We ran r2SCANh on Sr24Ti7O40C (space group I-4m2, #119) and found that its calculated band gap E_g is 4.42 eV.